{"compound": "second transition state in the aqueous cleavage of the Ti-N bond of Ti(OH)3-NHTi(OH)3 (a cluster model of the oxidised surface of a nitride of Ti) by HF", "system": "3 further explicit waters, etchant at 1 mol/L, a path on which the metal first binds the new group; at this point: Ti-N breaks", "method": "B3LYP-D4/C-PCM", "length of the Ti–N bond to the leaving group [Å]": 3.593, "imaginary frequency magnitude [1/cm]": 45}
{"compound": "first intermediate in the aqueous cleavage of the Ti-N bond of Ti(OH)3-NHTi(OH)3 (a cluster model of the oxidised surface of a nitride of Ti) by HO2⁻ (keeping its O-O bond)", "system": "3 further explicit waters, etchant at 1 mol/L, a path on which the metal first binds the new group; at this point: with the bond whole and a new group other than water on the metal", "method": "B3LYP-D4/C-PCM", "length of the Ti–N bond to the leaving group [Å]": 2.140}
{"compound": "first transition state in the aqueous cleavage of the Ti-N bond of Ti(OH)3-NH2 (a cluster model of the oxidised surface of a nitride of Ti) by H3PO4", "system": "3 further explicit waters, etchant at 1 mol/L, a path on which the metal first binds the new group; at this point: Ti-O forms", "method": "B3LYP-D4/C-PCM", "length of the Ti–N bond to the leaving group [Å]": 2.155, "imaginary frequency magnitude [1/cm]": 70, "interatomic distance r(Ti-O) for the developing bond [Å]": 3.192, "forming bond–leaving group bond angle [deg]": 62}
{"compound": "intermediate in the aqueous cleavage of the Ti-N bond of Ti(OOH)(OH)2-NHTi(OH)3 (a cluster model of titanium nitride in peroxide) by HF", "system": "3 further explicit waters, etchant at 1 mol/L, a path on which the metal first binds the new group; at this point: with the bond whole and a new group other than water on the metal", "method": "B3LYP-D4/C-PCM", "length of the Ti–N bond to the leaving group [Å]": 2.156, "length of the new Ti-F bond [Å]": 1.846, "angle between the newly formed bond and the leaving-group bond [deg]": 159}
{"compound": "the gas-phase ligand exchange Ti(N(CH3)2)4 + SiH2Cl2 → Ti(N(CH3)2)3Cl + SiH2ClN(CH3)2", "method": "ωB97X-D3(BJ)", "first reactant's reacting Ti–N bond length [Å]": 1.90, "Mayer bond order (MBO) of the reactive Ti–N bond in the first reactant": 0.96, "q(Ti) (Hirshfeld, reactant 1) [e]": 0.51, "reacting Si-Cl bond distance in reactant 2 [Å]": 2.04, "Mayer's bond order for the reacting silicon-chlorine bond in the second-listed reactant": 1.18, "Hirshfeld charge of the silicon atom in the second reactant [e]": 0.35}
{"compound": "the second intermediate in the aqueous cleavage of the Ti-N bond of Ti(OH)3-NH2 (a cluster model of the oxidised surface of a nitride of Ti) by H3PO4", "system": "3 further explicit waters, etchant at 1 mol/L, a path on which the metal first binds the new group; at this point: with the bond whole and a new group other than water on the metal", "method": "B3LYP-D4/C-PCM", "length of the Ti–N bond to the leaving group [Å]": 2.163}
{"compound": "third transition state in the aqueous cleavage of the Ti-N bond of Ti(OH)3-NH2 (a cluster model of the oxidised surface of a nitride of Ti) by HCl", "system": "3 further explicit waters, etchant at 1 mol/L, its parts already together, a path on which the metal first binds the new group; at this point: Ti-N breaks", "method": "B3LYP-D4/C-PCM", "length of the Ti–N bond to the leaving group [Å]": 2.966, "imaginary frequency magnitude [1/cm]": 142}
{"compound": "product complex of the gas-phase ligand exchange Ti(N(CH3)2)4 + AlH(CH3)2 → TiH(N(CH3)2)3 + Al(N(CH3)2)(CH3)2", "system": "singlet", "method": "ωB97X-D3(BJ)", "r(Ti–N) of the scissile bond [Å]": 2.22, "Mayer bond order of the reaction's scissile Ti–N bond": 0.45, "r(Al–H) of the scissile bond [Å]": 3.95, "Mayer bond order of the reaction's scissile Al–H bond": 0.00, "separation of the titanium and hydrogen atoms between which the reaction forms a bond [Å]": 1.70, "Ti-H MBO (bond formed on reaction)": 0.98}